Simulation summary

According to LAK, a neutral vanadium vacancy in vanadium dioxide(R) (24-site supercell) (remark: doubtful) has a net μ_spin per cell of 3.001 μB.

According to PBEsol, O incorporated on the N sublattice (site 4 of 8) in ordered Si1.5Ge1.5N4 in Cc (on 1 of 16 sublattice sites) has a net μ_spin per cell of 1 μB and a maximum local spin moment of 0.132 μB.

According to PBE, neutral Li on the Ta site in ordered LiTa0.5Nb0.5O3 in R3 (40-site supercell) has a net μ_spin per cell of 4 μB and a maximum local spin moment of 1.055 μB.

According to PBEsol, a neutral Zn vacancy (site 3 of 5) in CdO6Zn5 in P3m1 (48-site supercell) (remark: doubtful: the moment doesn't fit the electron count, so bands are partly filled on this k-mesh) has a net μ_spin per cell of 1.358 μB and a maximum local spin moment of 0.286 μB.

According to PBEsol, neutral Ti on the Sr site (20-fold site) in LaNaO12Sr2Ti4 in P-42m (40-site supercell) (remark: doubtful: the moment doesn't fit the electron count, so bands are partly filled on this k-mesh) has a net μ_spin per cell of 1.395 μB and a maximum local spin moment of 0.409 μB.

According to LDA, C incorporated on the B sublattice (site 1 of 2) in As3B2Ga in P3m1 (on 1 of 8 sublattice sites) (remark: doubtful) has a net μ_spin per cell of 0.265 μB and a maximum local spin moment of 0.046 μB.

According to optB86b-vdW, Br incorporated on the S sublattice (site 2 of 4) in ordered W0.5Mo0.5SeS in P3m1 (on 1 of 12 sublattice sites) (remark: doubtful) has a net μ_spin per cell of 0.094 μB and a maximum local spin moment of 0.020 μB.

At the PBEsol level, N substituting for O in cubic SrTiO3 in Pm-3m (4.17% N) shows a net μ_spin per cell of 1 μB and a maximum local spin moment of 0.442 μB.

At the r²SCAN+rVV10 level, S incorporated on the Cl sublattice in calcium chloride in R-3m (on 1 of 32 sublattice sites) shows a net μ_spin per cell of 1 μB and a maximum local spin moment of 0.642 μB.

At the rSCAN level, a substitutional F impurity in cubic diamond (carbon) (on 1 of 32 sublattice sites) shows a net μ_spin per cell of 1 μB and a maximum local spin moment of 0.121 μB.

At the revPBE+D3(BJ) level, Sb incorporated on the Si sublattice in β-silicon nitride in P63/m (on 1 of 12 sublattice sites) (remark: doubtful) shows a net μ_spin per cell of 0.333 μB and a maximum local spin moment of 0.052 μB.

At the PBE level, neutral Zr on the Na site (site 2 of 2) in F8Na3Zr in Cmcm (24-site supercell) shows a net μ_spin per cell of 1 μB and a maximum local spin moment of 0.592 μB.

At the PBEsol level, Cd incorporated on the Al sublattice in yttrium orthoaluminate in R-3c (12.5% Cd substitution) shows a net μ_spin per cell of 0.999 μB and a maximum local spin moment of 0.112 μB.

According to r²SCAN+rVV10, In substituting for Zn (site 1 of 2) in 4H-ZnS in P63mc (1 in 16) (remark: doubtful: the moment doesn't fit the electron count, so bands are partly filled on this k-mesh) has a net μ_spin per cell of 0.778 μB and a maximum local spin moment of 0.146 μB.

At the LDA level, a neutral Ga vacancy in ordered In0.75Ga0.25P in R3m (32-site supercell) (remark: doubtful) shows a net μ_spin per cell of 0.239 μB and a maximum local spin moment of 0.020 μB.

According to WC, I incorporated on the Se sublattice (site 1 of 3) in a sheet of antimony selenide (5.56% I substitution) has a net μ_spin per cell of 1 μB and a maximum local spin moment of 0.565 μB.

At the PBE level, vanadium incorporated on the Sc sublattice in B1 scandium nitride (on 1 of 16 sublattice sites) shows a net μ_spin per cell of 1.187 μB and a maximum local spin moment of 0.823 μB.

According to SCAN, a neutral Ge interstitial in Ge5Si in R3 (24-site supercell) (remark: doubtful) has a net μ_spin per cell of 0.458 μB and a maximum local spin moment of 0.036 μB.

At the r²SCAN+rVV10 level, Mn incorporated on the Si sublattice (site 4 of 6) in Ge5Si6Sn in P3m1 (on 1 of 18 sublattice sites) shows a net μ_spin per cell of 3 μB and a maximum local spin moment of 3.441 μB.

At the r²SCAN level, Ti incorporated on the Ga sublattice (next to 4 Sb) in ordered In0.5Ga0.5As0.25Sb0.75 in P1 (on 1 of 8 sublattice sites) (remark: doubtful: the moment doesn't fit the electron count, so bands are partly filled on this k-mesh) shows a net μ_spin per cell of 0.750 μB and a maximum local spin moment of 0.707 μB.

According to PBE0, P incorporated on the O sublattice in rutile titanium dioxide in P42/mnm (on 1 of 16 sublattice sites) (remark: doubtful) has a net μ_spin per cell of 1 μB.

At the PBEsol level, In incorporated on the Sn sublattice in tetragonal stannous fluoride (on 1 of 8 sublattice sites) shows a net μ_spin per cell of 1 μB and a maximum local spin moment of 0.290 μB.

At the PBEsol level, a neutral Ti vacancy in barium titanate in Pmm2 (biaxial ε_∥ = +1.5% on (100), 30 atoms/cell) (remark: doubtful) shows a net μ_spin per cell of 4 μB.

According to r²SCAN, a neutral Si vacancy in ε-FeSi in P213 (32-atom cell) (remark: doubtful: the moment doesn't fit the electron count, so bands are partly filled on this k-mesh) has a net μ_spin per cell of 21.15 μB and a maximum local spin moment of 1.993 μB.